r²SCAN shifted to the HSE06 gap run on rhombohedral HoBe3As3 (space group R-3, no. 148) finished: n(E ⊥ c) at 589 nm = 4.07, n_c(589 nm) = 4.73
r²SCAN shifted to the HSE06 gap run on tetragonal BaAgSF (space group P4/nmm, no. 129) finished: n(E ⊥ c) at 589 nm = 2.33, n_c(589 nm) = 2.27
r²SCAN+rVV10 shifted to the HSE06 gap run on monoclinic C14H10Br2Cu2N4 (space group P2_1/c, no. 14) finished: refractive index for 589 nm light polarised at an angle of 12° to the a-axis = 2.06, refractive index at 589 nm for light polarized along b = 3.04, n at 589 nm along the indicatrix axis 39° from the crystallographic c axis = 3.49
r²SCAN+rVV10 shifted to the HSE06 gap run on AgIn3Te4 (space group P-4m2) finished: n(E ⊥ c) at 589 nm = 2.91, n_c(589 nm) = 3.04
r²SCAN+U shifted to the HSE06 gap run on rhombohedral Na2MgMn2O6 (space group R-3, no. 148) finished: n(E ⊥ c) at 589 nm = 2.24, n_c(589 nm) = 1.98
r²SCAN+U+rVV10 shifted to the HSE06 gap run on monoclinic PbVI4 (space group C2/m, no. 12) finished: refractive index for 589 nm light polarised at an angle of 42° to the a-axis = 2.37, refractive index at 589 nm for light polarized along b = 2.47, n at 589 nm along the indicatrix axis 11° from the crystallographic c axis = 2.56
r²SCAN shifted to the HSE06 gap run on monoclinic LaAcO2(O2) (space group Cm, no. 8) finished: n at 589 nm along the indicatrix axis 46° from the crystallographic c axis = 1.93, refractive index at 589 nm for light polarized along b = 1.93, refractive index for 589 nm light polarised at an angle of 39° to the a-axis = 2.02
r²SCAN shifted to the HSE06 gap run on NdGdS3 (space group Cmcm) finished: a-axis refractive index at 589 nm = 2.84, refractive index at 589 nm for light polarized along b = 2.75, n_c(589 nm) = 2.71
r²SCAN+U shifted to the HSE06 gap run on triclinic V2OF5 (space group P1, no. 1) finished: principal refractive index at 589 nm (6° from b) = 1.72, refractive index for 589 nm light polarised at an angle of 46° to the a-axis = 1.95, n at 589 nm along the indicatrix axis 37° from the crystallographic c axis = 2.14
r²SCAN shifted to the HSE06 gap run on NaBaPdF6 (space group C2) finished: refractive index for 589 nm light polarised at an angle of 31° to the a-axis = 1.55, n at 589 nm along the indicatrix axis 32° from the crystallographic c axis = 1.57, refractive index at 589 nm for light polarized along b = 1.58
r²SCAN+rVV10 shifted to the HSE06 gap run on monoclinic C10H12ClN3O3S (space group Cc, no. 9) finished: refractive index for 589 nm light polarised at an angle of 5° to the a-axis = 1.66, refractive index at 589 nm for light polarized along b = 1.78, refractive index at 589 nm nearly normal to the ab plane = 1.81
r²SCAN+U+rVV10 shifted to the HSE06 gap run on monoclinic RbTlFe2Cl8 (space group C2/m, no. 12) finished: refractive index for 589 nm light polarised at an angle of 21° to the a-axis = 1.82, refractive index at 589 nm for light polarized along b = 1.85, n at 589 nm along the indicatrix axis 22° from the crystallographic c axis = 1.89
r²SCAN shifted to the HSE06 gap run on orthorhombic CaGeF4 (space group Amm2, no. 38) finished: a-axis refractive index at 589 nm = 1.68, refractive index at 589 nm for light polarized along b = 1.68, n_c(589 nm) = 1.65
r²SCAN+rVV10 shifted to the HSE06 gap run on monoclinic SrHI2 (space group C2/m, no. 12) finished: principal refractive index at 589 nm (axis close to the bc-plane normal) = 1.89, refractive index at 589 nm for light polarized along b = 1.92, n at 589 nm along the indicatrix axis 9° from the crystallographic c axis = 1.94
r²SCAN+rVV10 shifted to the HSE06 gap run on triclinic C16H24CoN2O14S2 (space group P-1, no. 2) finished: refractive index for 589 nm light polarised at an angle of 18° to the a-axis = 1.53, principal refractive index at 589 nm (56° from b) = 1.81, principal refractive index at 589 nm (37° from b) = 2.29
r²SCAN+rVV10 shifted to the HSE06 gap run on monoclinic Y4RuCl4 (space group C2/c, no. 15) finished: refractive index at 589 nm for light polarized along b = 2.88, refractive index for 589 nm light polarised at an angle of 20° to the a-axis = 3.04, n at 589 nm along the indicatrix axis 20° from the crystallographic c axis = 3.95
r²SCAN shifted to the HSE06 gap run on monoclinic K2FePu3O12 (space group C2/m, no. 12) finished: refractive index for 589 nm light polarised at an angle of 8° to the a-axis = 2.58, refractive index at 589 nm nearly normal to the ab plane = 2.69, refractive index at 589 nm for light polarized along b = 3.37
r²SCAN shifted to the HSE06 gap with spin–orbit coupling run on tetragonal BaPb3Br4F4 (space group P4mm, no. 99) finished: n(E ⊥ c) at 589 nm = 2.27, n_c(589 nm) = 2.12
r²SCAN shifted to the HSE06 gap run on Rb2SiP4O13 (space group P-1) finished: principal refractive index at 589 nm (43° from b) = 1.56, refractive index for 589 nm light polarised at an angle of 36° to the a-axis = 1.56, n at 589 nm along the indicatrix axis 16° from the crystallographic c axis = 1.58
r²SCAN+U+rVV10 shifted to the HSE06 gap run on orthorhombic Cs5CrCl8 (space group Cmmm, no. 65) finished: a-axis refractive index at 589 nm = 1.57, refractive index at 589 nm for light polarized along b = 1.56, n_c(589 nm) = 1.57
r²SCAN+rVV10 shifted to the HSE06 gap run on Nb3SBr4Cl3 (space group P3m1) finished: n(E ⊥ c) at 589 nm = 2.30, n_c(589 nm) = 2.55
r²SCAN shifted to the HSE06 gap run on orthorhombic Rb2Ga2O(OH)6 (space group Aea2, no. 41) finished: a-axis refractive index at 589 nm = 1.57, refractive index at 589 nm for light polarized along b = 1.58, n_c(589 nm) = 1.57
r²SCAN+rVV10 shifted to the HSE06 gap run on tetragonal GdOBr (space group P4/nmm, no. 129) finished: n(E ⊥ c) at 589 nm = 2.06, n_c(589 nm) = 1.98
r²SCAN+rVV10 shifted to the HSE06 gap run on hexagonal Zr2At3Br3 (space group P-62m, no. 189) finished: n(E ⊥ c) at 589 nm = 2.40, n_c(589 nm) = 1.06